Relaxed structures from a DFT study of CH2CH adsorbed on Al/Rh-terminated RhAl(110) precovered with 15.8 Al per nm²

They can include metastable forms and reference structures, such as a clean host or a free molecule. Learned potentials proposed many of the starting structures, and made any amorphous part.

A slab (Al48C2H3Rh32), relaxed in rev-vdW-DF2 with the first 32 atoms held:
85
Lattice="10.3569 0 0 -3.4523 9.7646 0 0 0 25" pbc="T T F"
Rh 0.863 1.221 6
Al 3.452 1.221 6
Rh 6.042 1.221 6
Al 8.631 1.221 6
Al 0 3.662 6
Rh 2.589 3.662 6
Al 5.178 3.662 6
Rh 7.768 3.662 6
Rh -0.863 6.103 6
Al 1.726 6.103 6
Rh 4.315 6.103 6
Al 6.905 6.103 6
Al -1.726 8.544 6
Rh 0.863 8.544 6
Al 3.452 8.544 6
Rh 6.042 8.544 6
Al 0 0 8.114
Rh 2.589 0 8.114
Al 5.178 0 8.114
Rh 7.768 0 8.114
Rh -0.863 2.441 8.114
Al 1.726 2.441 8.114
Rh 4.315 2.441 8.114
Al 6.905 2.441 8.114
Al -1.726 4.882 8.114
Rh 0.863 4.882 8.114
Al 3.452 4.882 8.114
Rh 6.042 4.882 8.114
Rh -2.589 7.324 8.114
Al 0 7.324 8.114
Rh 2.589 7.324 8.114
Al 5.179 7.324 8.114
Rh 0.853 1.205 10.215
Al 3.448 1.213 10.221
Rh 6.059 1.221 10.204
Rh 2.588 3.66 10.182
Al 5.185 3.671 10.232
Rh 7.774 3.664 10.232
Rh -0.877 6.113 10.21
Al 1.733 6.117 10.23
Rh 4.331 6.118 10.224
Rh 0.851 8.532 10.211
Al 3.459 8.546 10.248
Rh 6.05 8.534 10.217
Al 8.646 1.22 10.281
Al -0.003 3.641 10.252
Al 6.916 6.114 10.303
Al -1.735 8.513 10.268
Al 5.19 0.023 12.259
Al 1.732 2.433 12.313
Al 6.945 2.419 12.301
Rh 4.278 2.459 12.326
Al -1.702 4.893 12.274
Rh 0.905 4.885 12.313
Al 3.449 4.896 12.284
Al -3.406 9.698 12.297
Rh -0.853 9.735 12.348
Rh 6.003 4.865 12.434
Al -0.047 7.288 12.392
Al 5.255 7.312 12.353
Rh 2.567 7.362 12.399
Rh 4.33 9.745 12.42
Rh -0.816 2.426 12.503
Rh -2.557 7.26 13.088
Al 3.577 1.172 14.424
Al 5.509 3.125 14.524
Al 1.819 6.044 14.464
Al -0.154 4.323 14.554
Al 3.777 7.976 14.631
Al 9.071 0.108 14.672
Al 6.458 0.697 14.731
Al 7.382 5.157 14.652
Al 1.175 8.533 14.702
Al -1.896 9.177 14.697
Al 4.694 5.517 14.803
Al 0.621 1.889 14.936
Al 8.265 2.627 14.916
Al 2.786 3.608 14.87
Al -0.817 6.792 15.31
Al 6.34 7.42 15.502
C -1.613 8.18 16.48
C 7.378 7.956 17.131
H -0.877 8.691 17.127
H 6.965 8.875 17.581
H 7.376 7.166 17.901

A slab (Al48C2H3Rh32), relaxed in rev-vdW-DF2 with the first 32 atoms held:
85
Lattice="10.3569 0 0 -3.4523 9.7646 0 0 0 25" pbc="T T F"
Rh 0.863 1.221 6
Al 3.452 1.221 6
Rh 6.042 1.221 6
Al 8.631 1.221 6
Al 0 3.662 6
Rh 2.589 3.662 6
Al 5.178 3.662 6
Rh 7.768 3.662 6
Rh -0.863 6.103 6
Al 1.726 6.103 6
Rh 4.315 6.103 6
Al 6.905 6.103 6
Al -1.726 8.544 6
Rh 0.863 8.544 6
Al 3.452 8.544 6
Rh 6.042 8.544 6
Al 0 0 8.114
Rh 2.589 0 8.114
Al 5.178 0 8.114
Rh 7.768 0 8.114
Rh -0.863 2.441 8.114
Al 1.726 2.441 8.114
Rh 4.315 2.441 8.114
Al 6.905 2.441 8.114
Al -1.726 4.882 8.114
Rh 0.863 4.882 8.114
Al 3.452 4.882 8.114
Rh 6.042 4.882 8.114
Rh -2.589 7.324 8.114
Al 0 7.324 8.114
Rh 2.589 7.324 8.114
Al 5.179 7.324 8.114
Rh 0.854 1.219 10.242
Al 3.438 1.207 10.233
Rh 6.052 1.224 10.195
Rh 7.79 3.646 10.232
Rh 2.552 3.671 10.196
Al 5.183 3.668 10.197
Rh -0.864 6.1 10.244
Al 1.709 6.098 10.247
Rh 4.307 6.109 10.177
Al 6.918 6.111 10.246
Al 3.453 8.549 10.213
Rh 6.072 8.541 10.207
Rh 0.843 8.551 10.221
Al 8.641 1.231 10.26
Al -0.011 3.659 10.296
Al -1.723 8.541 10.293
Al 5.193 0.055 12.312
Al 1.712 2.477 12.285
Rh 4.314 2.47 12.257
Al 8.629 4.843 12.328
Al 3.445 4.886 12.281
Rh 6.005 4.891 12.294
Rh 2.609 7.327 12.324
Al 5.176 7.317 12.281
Al -0.015 7.35 12.328
Al -3.441 9.733 12.328
Rh 4.317 9.749 12.324
Al 6.887 2.408 12.392
Rh 2.611 0.036 12.503
Rh 0.869 4.9 12.502
Rh 7.753 7.295 12.504
Rh 9.447 2.39 12.605
Al 5.284 3.531 14.388
Al 3.331 8.647 14.404
Al 3.246 1.812 14.485
Al 7.085 5.503 14.54
Al 8.831 0.605 14.624
Al 1.526 6.688 14.585
Al 4.317 6.104 14.743
Al 0.515 2.47 14.809
Al 6.303 7.928 14.82
Al 0.509 9.105 14.764
Al 2.364 4.285 14.871
Al -0.38 4.867 14.879
Al -1.36 7.287 14.937
Al -2.156 9.762 14.899
Al 7.986 3.106 14.988
Al 5.668 1.197 15.63
C 8.251 1.621 16.289
H 9.137 1.79 16.931
C 7.013 1.193 17.092
H 7.109 0.187 17.537
H 6.788 1.906 17.905

A slab (Al48C2H3Rh32), relaxed in rev-vdW-DF2 with the first 32 atoms held:
85
Lattice="10.3569 0 0 -3.4523 9.7646 0 0 0 25" pbc="T T F"
Rh 0.863 1.221 6
Al 3.452 1.221 6
Rh 6.042 1.221 6
Al 8.631 1.221 6
Al 0 3.662 6
Rh 2.589 3.662 6
Al 5.178 3.662 6
Rh 7.768 3.662 6
Rh -0.863 6.103 6
Al 1.726 6.103 6
Rh 4.315 6.103 6
Al 6.905 6.103 6
Al -1.726 8.544 6
Rh 0.863 8.544 6
Al 3.452 8.544 6
Rh 6.042 8.544 6
Al 0 0 8.114
Rh 2.589 0 8.114
Al 5.178 0 8.114
Rh 7.768 0 8.114
Rh -0.863 2.441 8.114
Al 1.726 2.441 8.114
Rh 4.315 2.441 8.114
Al 6.905 2.441 8.114
Al -1.726 4.882 8.114
Rh 0.863 4.882 8.114
Al 3.452 4.882 8.114
Rh 6.042 4.882 8.114
Rh -2.589 7.324 8.114
Al 0 7.324 8.114
Rh 2.589 7.324 8.114
Al 5.179 7.324 8.114
Rh 0.852 1.23 10.23
Al 3.453 1.22 10.234
Rh 6.05 1.235 10.219
Rh 2.603 3.651 10.218
Rh 7.766 3.671 10.231
Rh -0.869 6.09 10.224
Al 1.71 6.072 10.207
Rh 4.326 6.089 10.2
Al -1.735 8.548 10.245
Rh 0.845 8.546 10.174
Al 3.454 8.569 10.224
Rh 6.042 8.557 10.216
Al 8.62 1.235 10.273
Al -0.005 3.661 10.268
Al 5.186 3.676 10.268
Al 6.896 6.108 10.262
Rh 2.553 7.292 12.245
Al 10.3 0.035 12.299
Al 1.724 2.449 12.296
Al 6.9 2.504 12.344
Al 8.585 4.915 12.338
Al -0.029 7.333 12.274
Al 5.095 7.375 12.257
Al 1.703 9.714 12.258
Rh 4.368 2.418 12.403
Rh 0.903 4.859 12.439
Al 3.45 4.911 12.357
Rh 7.761 7.334 12.418
Rh -0.834 9.755 12.399
Rh 7.717 0.028 12.465
Rh -0.871 2.472 12.473
Rh 6.013 4.933 12.51
Al 1.388 6.389 14.448
Al 3.188 8.344 14.415
Al 3.081 1.492 14.519
Al 4.852 3.745 14.527
Al 6.297 6.78 14.536
Al -2.211 9.018 14.533
Al -0.483 4.182 14.613
Al 5.728 1.098 14.716
Al 0.364 1.728 14.765
Al 8.133 2.11 14.801
Al 2.125 3.933 14.836
Al -1.425 6.612 14.82
Al 0.406 8.798 14.833
Al 5.522 9.389 14.899
Al 7.258 4.559 15.501
Al 3.765 6.084 15.751
C 5.569 4.083 16.443
H 5.656 3.122 16.98
C 4.752 5.134 17.216
H 5.366 5.812 17.832
H 4.021 4.647 17.887

A slab (Al48C2H3Rh32), relaxed in rev-vdW-DF2 with the first 32 atoms held:
85
Lattice="10.3569 0 0 -3.4523 9.7646 0 0 0 25" pbc="T T F"
Rh 0.863 1.221 6
Al 3.452 1.221 6
Rh 6.042 1.221 6
Al 8.631 1.221 6
Al 0 3.662 6
Rh 2.589 3.662 6
Al 5.178 3.662 6
Rh 7.768 3.662 6
Rh -0.863 6.103 6
Al 1.726 6.103 6
Rh 4.315 6.103 6
Al 6.905 6.103 6
Al -1.726 8.544 6
Rh 0.863 8.544 6
Al 3.452 8.544 6
Rh 6.042 8.544 6
Al 0 0 8.114
Rh 2.589 0 8.114
Al 5.178 0 8.114
Rh 7.768 0 8.114
Rh -0.863 2.441 8.114
Al 1.726 2.441 8.114
Rh 4.315 2.441 8.114
Al 6.905 2.441 8.114
Al -1.726 4.882 8.114
Rh 0.863 4.882 8.114
Al 3.452 4.882 8.114
Rh 6.042 4.882 8.114
Rh -2.589 7.324 8.114
Al 0 7.324 8.114
Rh 2.589 7.324 8.114
Al 5.179 7.324 8.114
Rh 0.858 1.223 10.193
Al 3.458 1.24 10.233
Rh 6.035 1.236 10.215
Al -0.012 3.652 10.218
Rh 2.616 3.665 10.212
Rh 7.754 3.67 10.231
Rh -0.888 6.105 10.194
Al 1.74 6.125 10.232
Al -1.735 8.531 10.224
Rh 0.875 8.549 10.189
Rh 6.041 8.524 10.224
Al 8.636 1.212 10.25
Al 5.185 3.674 10.315
Rh 4.332 6.092 10.252
Al 6.895 6.088 10.29
Al 3.456 8.538 10.259
Rh 2.582 0.002 12.296
Al 5.173 0.006 12.273
Al 6.949 2.415 12.267
Al 1.721 2.46 12.281
Rh 0.828 4.904 12.255
Al 3.429 4.884 12.347
Al 8.61 4.872 12.336
Al 0.007 7.34 12.272
Al 5.164 7.31 12.34
Al -3.45 9.756 12.284
Rh -0.829 2.433 12.419
Rh -2.56 7.298 12.431
Rh 2.559 7.363 12.446
Rh 4.327 9.751 12.384
Rh 4.273 2.43 12.543
Rh 6.023 4.829 12.72
Al 1.86 5.728 14.442
Al 3.61 0.828 14.515
Al -0.049 3.919 14.451
Al -1.854 8.804 14.502
Al 5.78 2.731 14.623
Al 6.514 0.216 14.693
Al 0.614 1.438 14.682
Al -0.955 6.399 14.728
Al 6.549 6.849 14.725
Al 5.652 9.321 14.734
Al 8.37 2.087 14.76
Al 2.691 3.266 14.776
Al 1.082 8.163 14.83
Al 4.542 5.049 14.925
Al 3.749 7.492 14.897
Al 7.62 4.568 15.093
C 4.535 3.337 16.068
C 3.686 2.046 16.284
H 4.272 1.269 16.809
H 2.783 2.182 16.917
H 4.874 3.769 17.026

A slab (Al48C2H3Rh32), relaxed in rev-vdW-DF2 with the first 32 atoms held:
85
Lattice="10.3569 0 0 -3.4523 9.7646 0 0 0 25" pbc="T T F"
Rh 0.863 1.221 6
Al 3.452 1.221 6
Rh 6.042 1.221 6
Al 8.631 1.221 6
Al 0 3.662 6
Rh 2.589 3.662 6
Al 5.178 3.662 6
Rh 7.768 3.662 6
Rh -0.863 6.103 6
Al 1.726 6.103 6
Rh 4.315 6.103 6
Al 6.905 6.103 6
Al -1.726 8.544 6
Rh 0.863 8.544 6
Al 3.452 8.544 6
Rh 6.042 8.544 6
Al 0 0 8.114
Rh 2.589 0 8.114
Al 5.178 0 8.114
Rh 7.768 0 8.114
Rh -0.863 2.441 8.114
Al 1.726 2.441 8.114
Rh 4.315 2.441 8.114
Al 6.905 2.441 8.114
Al -1.726 4.882 8.114
Rh 0.863 4.882 8.114
Al 3.452 4.882 8.114
Rh 6.042 4.882 8.114
Rh -2.589 7.324 8.114
Al 0 7.324 8.114
Rh 2.589 7.324 8.114
Al 5.179 7.324 8.114
Rh 0.846 1.23 10.245
Al 3.442 1.208 10.22
Rh 6.073 1.202 10.198
Rh 7.775 3.649 10.217
Rh 2.58 3.665 10.204
Al 5.185 3.67 10.226
Rh -0.875 6.111 10.193
Al 1.734 6.107 10.217
Rh 4.323 6.095 10.226
Rh 0.859 8.547 10.194
Rh 6.042 8.55 10.25
Al 8.643 1.213 10.288
Al -0.004 3.651 10.254
Al 6.896 6.113 10.26
Al -1.735 8.55 10.258
Al 3.466 8.543 10.253
Al 8.584 4.922 12.226
Rh 4.331 2.414 12.271
Al 6.934 2.401 12.27
Al 1.766 2.483 12.347
Al 0.003 7.329 12.276
Rh 2.571 7.322 12.347
Al 5.195 7.302 12.32
Al 1.738 9.761 12.286
Al 0.011 0.019 12.352
Al 3.422 4.828 12.367
Rh 6.033 4.849 12.436
Rh 0.856 4.92 12.351
Rh -2.574 7.334 12.447
Rh -0.835 9.747 12.394
Rh 4.318 9.751 12.512
Rh -0.815 2.5 12.568
Al 3.384 1.403 14.421
Al 5.447 3.14 14.444
Al -0.405 4.38 14.438
Al 1.714 6.092 14.504
Al 4.76 5.657 14.636
Al 3.659 8.016 14.586
Al -1.196 6.883 14.749
Al 6.278 0.646 14.82
Al 0.614 2.043 14.831
Al 8.082 2.503 14.847
Al 7.333 5.001 14.798
Al 0.814 8.658 14.754
Al -1.945 9.349 14.75
Al 9.045 0.148 14.902
Al 6.553 7.505 14.858
Al 3.077 3.789 15.326
C 1.627 4.82 16.145
C 0.433 3.865 16.273
H -0.452 4.301 16.783
H 0.648 2.97 16.902
H 1.871 5.372 17.069

A slab (Al48Rh32), relaxed in rev-vdW-DF2 with the first 32 atoms held:
80
Lattice="10.3569 0 0 -3.4523 9.7646 0 0 0 25" pbc="T T F"
Rh 0.863 1.221 6
Al 3.452 1.221 6
Rh 6.042 1.221 6
Al 8.631 1.221 6
Al 0 3.662 6
Rh 2.589 3.662 6
Al 5.178 3.662 6
Rh 7.768 3.662 6
Rh -0.863 6.103 6
Al 1.726 6.103 6
Rh 4.315 6.103 6
Al 6.905 6.103 6
Al -1.726 8.544 6
Rh 0.863 8.544 6
Al 3.452 8.544 6
Rh 6.042 8.544 6
Al 0 0 8.114
Rh 2.589 0 8.114
Al 5.178 0 8.114
Rh 7.768 0 8.114
Rh -0.863 2.441 8.114
Al 1.726 2.441 8.114
Rh 4.315 2.441 8.114
Al 6.905 2.441 8.114
Al -1.726 4.882 8.114
Rh 0.863 4.882 8.114
Al 3.452 4.882 8.114
Rh 6.042 4.882 8.114
Rh -2.589 7.324 8.114
Al 0 7.324 8.114
Rh 2.589 7.324 8.114
Al 5.179 7.324 8.114
Rh 0.871 1.22 10.227
Rh 6.03 1.224 10.195
Al 8.643 1.233 10.228
Al 5.167 3.65 10.227
Rh 2.58 3.662 10.226
Rh 7.78 3.658 10.196
Rh -0.855 6.103 10.226
Rh 4.304 6.106 10.195
Al 6.916 6.115 10.228
Rh 0.854 8.545 10.226
Al 3.441 8.532 10.227
Rh 6.054 8.54 10.196
Al 3.447 1.219 10.273
Al 0.004 3.663 10.274
Al 1.721 6.101 10.273
Al -1.722 8.546 10.274
Al 5.178 0.023 12.31
Rh 7.768 -0.001 12.28
Al 1.725 2.442 12.336
Al 6.904 2.44 12.305
Al 3.451 4.905 12.31
Rh 6.042 4.882 12.28
Al 8.632 4.859 12.311
Al -0.001 7.325 12.336
Al 5.178 7.322 12.305
Al 6.906 9.742 12.311
Rh 9.477 2.43 12.422
Rh 4.332 2.451 12.418
Rh 2.606 7.333 12.418
Rh 7.751 7.313 12.422
Rh 2.589 0.001 12.457
Rh 0.863 4.884 12.458
Al 8.752 0.881 14.483
Al 5.058 3.988 14.478
Al 7.026 5.763 14.482
Al 3.331 8.871 14.478
Al 1.264 0.288 14.833
Al 5.862 1.55 14.819
Al 3.16 2.159 14.801
Al 0.293 2.706 14.812
Al 7.948 3.318 14.819
Al 2.189 4.577 14.829
Al -0.463 5.17 14.833
Al 4.135 6.432 14.819
Al 1.433 7.041 14.801
Al -1.433 7.589 14.812
Al 6.223 8.201 14.818
Al 0.464 9.46 14.829
